CuAgCdSiSe2Te2 [P1] / PBEsol0 / VRH shear modulus G 20.93 GPa / E_VRH 56.03 GPa / max. Γ phonon freq. (computed cell) 409.5 1/cm / energy relative to the composition-weighted average of Cu2CdSiSe2Te2 and Ag2CdSiSe2Te2 in their C2 forms 1.526 meV per atom / Poisson's ratio (Voigt–Reuss–Hill average) 0.339 / vL (polycrystal) 3.840 km/s
In2SnS [I-42d] / PBEsol / VRH shear modulus G 16.08 GPa / E_VRH 42.83 GPa / elastic stiffness constant C11 53.27 GPa / elastic stiffness constant C12 37.37 GPa / elastic stiffness constant C13 35.50 GPa / elastic stiffness constant C33 58.75 GPa
Mo4Rh3Pt [Cmm2] / PET-OMat-S (machine-learned potential) / VRH shear modulus G 118.6 GPa / E_VRH 308.8 GPa / Poisson's ratio (Voigt–Reuss–Hill average) 0.301 / vL (polycrystal) 5.806 km/s / transverse sound velocity vt of the polycrystalline aggregate 3.096 km/s / θD from elastic constants 418.6 K
ordered Cd0.5Hg0.5S0.25Se0.75 [P3m1] / PET-OMAD-S (machine-learned potential) / VRH shear modulus G 14.05 GPa / E_VRH 38.69 GPa / elastic stiffness constant C11 71.34 GPa / elastic stiffness constant C12 45.26 GPa / elastic stiffness constant C13 38.65 GPa / elastic stiffness constant C33 82.21 GPa
Li3Nb2VCo3Al3 [Imm2] / revPBE0 / VRH shear modulus G 99.03 GPa / E_VRH 245.3 GPa / max. Γ phonon freq. (computed cell) 549.6 1/cm / energy relative to the composition-weighted average of LiNbCoAl and LiVCoAl in their F-43m forms 8.715 meV per atom / Poisson's ratio (Voigt–Reuss–Hill average) 0.238 / vL (polycrystal) 7.110 km/s
Nb2W [I4/mmm] / PET-OMAD-S (machine-learned potential) / VRH shear modulus G 52.14 GPa / E_VRH 143.0 GPa / elastic stiffness constant C11 272.4 GPa / elastic stiffness constant C12 148.4 GPa / elastic stiffness constant C13 141.0 GPa / elastic stiffness constant C33 263.9 GPa
TaW3Ni2 [Fmm2] / MACE-MPA-0 (machine-learned potential) / VRH shear modulus G 74.43 GPa / E_VRH 204.4 GPa / max. Γ phonon freq. (computed cell) 254.9 1/cm / energy relative to the composition-weighted average of W2Ni and Ta2Ni in their I4/mcm forms -22.17 meV per atom / Poisson's ratio (Voigt–Reuss–Hill average) 0.373 / vL (polycrystal) 4.752 km/s
KBC [P-6m2] / PET-OMat-S (machine-learned potential) / VRH shear modulus G 88.52 GPa / E_VRH 211.5 GPa / elastic stiffness constant C11 373.5 GPa / elastic stiffness constant C12 70.32 GPa / elastic stiffness constant C13 -18.01 GPa / elastic stiffness constant C33 261.2 GPa
BaCaV2Ni2Sb4 [C222] / PET-OMat-S (machine-learned potential) / VRH shear modulus G 18.03 GPa / E_VRH 48.36 GPa / max. Γ phonon freq. (computed cell) 267.1 1/cm / energy relative to the composition-weighted average of BaVNiSb2 and CaVNiSb2 in their I-4m2 forms 15.72 meV per atom / Poisson's ratio (Voigt–Reuss–Hill average) 0.341 / vL (polycrystal) 3.479 km/s
Cs3RbTlBr5 [P1] / MACE-MPA-0 (machine-learned potential) / VRH shear modulus G 5.24 GPa / E_VRH 13.44 GPa / max. Γ phonon freq. (computed cell) 83.61 1/cm / energy relative to the composition-weighted average of Cs4TlBr5 and Rb4TlBr5 in their I4 forms 2.661 meV per atom / Poisson's ratio (Voigt–Reuss–Hill average) 0.282 / vL (polycrystal) 2.107 km/s
Ti2AgAl3 [P3m1] / PET-OMat-S (machine-learned potential) / VRH shear modulus G 32.00 GPa / E_VRH 86.00 GPa / elastic stiffness constant C11 132.7 GPa / elastic stiffness constant C12 77.87 GPa / elastic stiffness constant C13 51.07 GPa / elastic stiffness constant C33 205.0 GPa
LaGaSe2 [P21/m] / PET-OMAD-S (machine-learned potential) / VRH shear modulus G 27.74 GPa / E_VRH 70.01 GPa / Poisson's ratio (Voigt–Reuss–Hill average) 0.262 / vL (polycrystal) 3.684 km/s / transverse sound velocity vt of the polycrystalline aggregate 2.092 km/s / θD from elastic constants 240.1 K